## reaction Ir(CH2CHCHCH2)Cp(g) + 3 CH3OH(g) → Ir(s) + 9/2 C2H2(g) + 3 CO(g) + 7 H2(g)
r²SCAN+rVV10//rev-vdW-DF2 results
remark: this method missed its lab check, putting depositions too far uphill
electronic reaction energy: 14.82 eV
reaction free energy with each gas at 1 bar (200 °C): 5.90 eV
reaction free energy with each gas at 1 bar (300 °C): 4.43 eV
reaction free energy with each gas at 1 bar (400 °C): 2.94 eV

## the reaction Ru(cod)(CO)3(g) + 10 H2(g) → Ru(s) + 3 CO(g) + 8 CH4(g), cod: 1,5-cyclooctadiene
optB88-vdW//rev-vdW-DF2 results
remark: this method missed its lab check, putting depositions too far uphill
electronic reaction energy: -5.64 eV
reaction free energy with each gas at 1 bar (200 °C): -5.42 eV
reaction free energy with each gas at 1 bar (300 °C): -5.62 eV
reaction free energy with each gas at 1 bar (400 °C): -5.78 eV

## the reaction 3 Ir(EtCp)(cod)(g) + 5 SiH4(g) → Ir3Si5(s) + 3 cyclo[C(CHCH3)CHCHCHCH](g) + 6 C2H4(g) + 3 C2H2(g) + 5/2 H2(g) + 6 CH4(g), cod: 1,5-cyclooctadiene
optB88-vdW//rev-vdW-DF2 results
remark: this method missed its lab check, putting depositions too far uphill
electronic reaction energy: 0.54 eV
reaction free energy with each gas at 1 bar (200 °C): -9.66 eV
reaction free energy with each gas at 1 bar (300 °C): -11.74 eV
reaction free energy with each gas at 1 bar (400 °C): -13.81 eV

## Co(CH2CHCH2)(CO)3(g) + 1/2 H2(g) → Co(s) + 3/2 C2H4(g) + 3 CO(g)
optB88-vdW//rev-vdW-DF2 results
remark: this method missed its lab check, putting depositions too far uphill
electronic reaction energy: 2.63 eV
reaction free energy with each gas at 1 bar (200 °C): 0.36 eV
reaction free energy with each gas at 1 bar (300 °C): -0.09 eV
reaction free energy with each gas at 1 bar (400 °C): -0.52 eV

## reaction TaCp(CO)4(g) + 2 SiH3CH3(g) → TaSi2(s) + 7/3 CH3CCH(g) + 4 CO(g) + 23/6 H2(g)
r²SCAN+rVV10//rev-vdW-DF2 results
remark: this method missed its lab check, putting depositions too far uphill
electronic reaction energy: 7.53 eV
reaction free energy with each gas at 1 bar (200 °C): 2.25 eV
reaction free energy with each gas at 1 bar (300 °C): 1.28 eV
reaction free energy with each gas at 1 bar (400 °C): 0.31 eV

## the reaction 2 Ru(C6H6)(chd)(g) + 3 SiH3N(CH3)2(g) → Ru2Si3(s) + 2 C6H6(g) + 3 CH3NCH2(g) + 6 C2H2(g) + 8 H2(g), chd: 1,3-cyclohexadiene
rev-vdW-DF2 results
remark: this method missed its lab check, putting depositions too far uphill
electronic reaction energy: 13.07 eV
reaction free energy with each gas at 1 bar (200 °C): 1.91 eV
reaction free energy with each gas at 1 bar (300 °C): -0.07 eV
reaction free energy with each gas at 1 bar (400 °C): -2.07 eV

## reaction IrH(PF3)4(g) + 5/2 [Al(N(CH3)2)3]2(g) → IrAl(s) + 4 AlF3(g) + 15 CH3NCH2(g) + 2 H2(g) + 4 PH3(g)
optB88-vdW//rev-vdW-DF2 results
remark: this method missed its lab check, putting depositions too far uphill
electronic reaction energy: 17.66 eV
reaction free energy with each gas at 1 bar (200 °C): -2.36 eV
reaction free energy with each gas at 1 bar (300 °C): -5.92 eV
reaction free energy with each gas at 1 bar (400 °C): -9.48 eV

## reaction 1/3 IrAl(s) + Al(CH3)2Cl(g) → 1/3 AlCl3(s) + 1/3 IrAl3(s) + 1/2 C(s) + 3/2 CH4(g)
r²SCAN+rVV10//rev-vdW-DF2 results
remark: this method missed its lab check, putting depositions too far uphill
electronic reaction energy: -1.44 eV
reaction free energy with each gas at 1 bar (200 °C): -1.29 eV
reaction free energy with each gas at 1 bar (300 °C): -1.27 eV
reaction free energy with each gas at 1 bar (400 °C): -1.24 eV

## reaction NbH3Cp2(g) + 2 SiHCl3(g) + 11/6 H2(g) → NbSi2(s) + CpH(g) + 5/3 CH3CCH(g) + 6 HCl(g)
optB88-vdW//rev-vdW-DF2 results
remark: this method missed its lab check, putting depositions too far uphill
electronic reaction energy: 6.53 eV
reaction free energy with each gas at 1 bar (200 °C): 3.61 eV
reaction free energy with each gas at 1 bar (300 °C): 3.00 eV
reaction free energy with each gas at 1 bar (400 °C): 2.39 eV

## reaction 3 Ni2Si(s) + Si3H8(g) → 6 NiSi(s) + 4 H2(g)
optB88-vdW//rev-vdW-DF2 results
remark: not checked against measurements
electronic reaction energy: -1.64 eV
reaction free energy with each gas at 1 bar (200 °C): -3.01 eV
reaction free energy with each gas at 1 bar (300 °C): -3.25 eV
reaction free energy with each gas at 1 bar (400 °C): -3.51 eV

## reaction Ru(chd)(CO)3(g) + SiH3CH3(g) → RuSi(s) + chd(g) + 1/6 C6H6(g) + 3 CO(g) + 5/2 H2(g), chd: 1,3-cyclohexadiene
RPBE//rev-vdW-DF2 results
remark: this method missed its lab check, putting depositions too far uphill
electronic reaction energy: 2.06 eV
reaction free energy with each gas at 1 bar (200 °C): -1.23 eV
reaction free energy with each gas at 1 bar (300 °C): -1.83 eV
reaction free energy with each gas at 1 bar (400 °C): -2.43 eV

## reaction TiCl4(g) + 5/2 [AlI3]2(g) + 7/2 H2(g) → TiAl(s) + 4 AlClI2(g) + 7 HI(g)
optB88-vdW//rev-vdW-DF2 results
remark: this method missed its lab check, putting depositions too far uphill
electronic reaction energy: 9.38 eV
reaction free energy with each gas at 1 bar (200 °C): 5.88 eV
reaction free energy with each gas at 1 bar (300 °C): 5.23 eV
reaction free energy with each gas at 1 bar (400 °C): 4.59 eV

## overall reaction MoF6(g) + (3/4) Si2H6(g) → Mo(s) + (3/2) SiF4(g) + (9/4) H2(g)
RPBE//rev-vdW-DF2 results
remark: this method missed its lab check, putting depositions too far uphill
electronic reaction energy: -5.90 eV
reaction free energy with each gas at 1 bar (200 °C): -6.94 eV
reaction free energy with each gas at 1 bar (300 °C): -7.14 eV
reaction free energy with each gas at 1 bar (400 °C): -7.34 eV

## reaction Ni(CH2CHCH2)Cp(g) + 15/4 Al(CH3)3(g) → NiAl(s) + 11/4 Al(CH3)2Cp(g) + 27/4 H2(g)
rev-vdW-DF2 results
remark: this method missed its lab check, putting depositions too far uphill
electronic reaction energy: 0.72 eV
reaction free energy with each gas at 1 bar (200 °C): -2.14 eV
reaction free energy with each gas at 1 bar (300 °C): -2.53 eV
reaction free energy with each gas at 1 bar (400 °C): -2.94 eV

## reaction 3 Rh(CH2CHCH2)(CO)2(g) + 8 SiH3Cl(g) → Rh3Si4(s) + 3 CH3CHCH2(g) + 4 SiCl2(g) + 6 CO(g) + 21/2 H2(g)
RPBE//rev-vdW-DF2 results
remark: this method missed its lab check, putting depositions too far uphill
electronic reaction energy: 2.57 eV
reaction free energy with each gas at 1 bar (200 °C): -5.48 eV
reaction free energy with each gas at 1 bar (300 °C): -7.02 eV
reaction free energy with each gas at 1 bar (400 °C): -8.57 eV

## reaction Cu(P(CH3)3)Cp(g) → Cu(s) + P(CH3)3(g) + 5/2 C2H2(g)
rev-vdW-DF2 results
remark: this method missed its lab check, putting depositions too far uphill
electronic reaction energy: 4.90 eV
reaction free energy with each gas at 1 bar (200 °C): 2.78 eV
reaction free energy with each gas at 1 bar (300 °C): 2.39 eV
reaction free energy with each gas at 1 bar (400 °C): 2.00 eV

## reaction Ti(CH3)2Cp2(g) + Si2H6(g) → TiSi2(s) + 2 CpH(g) + C2H4(g) + 3 H2(g)
rev-vdW-DF2 results
remark: this method missed its lab check, putting depositions too far uphill
electronic reaction energy: 0.71 eV
reaction free energy with each gas at 1 bar (200 °C): -1.90 eV
reaction free energy with each gas at 1 bar (300 °C): -2.39 eV
reaction free energy with each gas at 1 bar (400 °C): -2.88 eV

## reaction RhCl(PF3)2(g) + 1/2 H2O(g) → Rh(s) + 2 PF3(g) + 1/4 O2(g) + HCl(g)
RPBE//rev-vdW-DF2 results
remark: this method missed its lab check, putting depositions too far uphill
electronic reaction energy: 1.27 eV
reaction free energy with each gas at 1 bar (200 °C): -0.09 eV
reaction free energy with each gas at 1 bar (300 °C): -0.34 eV
reaction free energy with each gas at 1 bar (400 °C): -0.57 eV

## reaction NiCp(NO)(g) + 2 SiH4(g) → NiSi2(s) + CpH(g) + 7/2 H2(g) + NO(g)
r²SCAN+rVV10//rev-vdW-DF2 results
remark: this method missed its lab check, putting depositions too far uphill
electronic reaction energy: -0.60 eV
reaction free energy with each gas at 1 bar (200 °C): -2.08 eV
reaction free energy with each gas at 1 bar (300 °C): -2.37 eV
reaction free energy with each gas at 1 bar (400 °C): -2.67 eV

## the reaction 2 Ni(tmeda)Cl2(g) + 8/7 SiH3CH3(g) → Ni2Si(s) + 2 tmeda(g) + 1/7 SiCl4(g) + 8/7 CH3(g) + 24/7 HCl(g), tmeda: tetramethylethylenediamine
rev-vdW-DF2 results
remark: this method missed its lab check, putting depositions too far uphill
electronic reaction energy: 1.55 eV
reaction free energy with each gas at 1 bar (200 °C): -1.49 eV
reaction free energy with each gas at 1 bar (300 °C): -2.04 eV
reaction free energy with each gas at 1 bar (400 °C): -2.59 eV

## reaction of gaseous MoF5 with 13/4 SiH4(g) to give solid MoSi2, 5/4 SiF4(g) and 13/2 H2(g)
r²SCAN+rVV10//rev-vdW-DF2 results
remark: this method missed its lab check, putting depositions too far uphill
electronic reaction energy: -7.91 eV
reaction free energy with each gas at 1 bar (200 °C): -9.42 eV
reaction free energy with each gas at 1 bar (300 °C): -9.70 eV
reaction free energy with each gas at 1 bar (400 °C): -10.00 eV

## reaction NiCl2(g) + SiH3Cl(g) → NiSi(s) + Cl2(g) + H2(g) + HCl(g)
optB88-vdW//rev-vdW-DF2 results
remark: this method missed its lab check, putting depositions too far uphill
electronic reaction energy: 0.16 eV
reaction free energy with each gas at 1 bar (200 °C): -0.18 eV
reaction free energy with each gas at 1 bar (300 °C): -0.24 eV
reaction free energy with each gas at 1 bar (400 °C): -0.31 eV

## reaction 13/3 Al(CH3)3(g) + TiF4(g) → Al3Ti(s) + 4/3 AlF3(g) + 13/2 C2H6(g)
RPBE//rev-vdW-DF2 results
remark: this method missed its lab check, putting depositions too far uphill
electronic reaction energy: -4.32 eV
reaction free energy with each gas at 1 bar (200 °C): -3.80 eV
reaction free energy with each gas at 1 bar (300 °C): -3.79 eV
reaction free energy with each gas at 1 bar (400 °C): -3.76 eV

## the reaction TiBr4(g) + 3/2 SiH3Cl(g) → TiSi(s) + 1/2 SiHCl3(g) + 4 HBr(g)
r²SCAN+rVV10//rev-vdW-DF2 results
remark: this method missed its lab check, putting depositions too far uphill
electronic reaction energy: 3.25 eV
reaction free energy with each gas at 1 bar (200 °C): 2.06 eV
reaction free energy with each gas at 1 bar (300 °C): 1.83 eV
reaction free energy with each gas at 1 bar (400 °C): 1.60 eV